Simulation summary

| formula | case | method | remark | segregation energy relative to the same defect in bulk RhAl (negative = favourable) [eV] |
|---|---|---|---|---|
| diffusion of the pair of substitutional P and a vacancy on Rh sites along the Σ3 (112)[1-10] symmetric tilt grain boundary in CsCl-type RhAl | - | PBEsol | not checked against measurements | -1.64 |
| diffusion of the interstitial O along the coincidence interface of RhAl(110) with O-terminated α-quartz SiO2(0001) | matched at 10:6 surface cells, rotated by 0°, SiO2 strained by 0.9% and -1.1% | r2SCAN | this method missed its lab check; an idealized interface; metastable, as the host can rebuild around the defect; some host atoms leave their sites in the lowest form | -2.76 |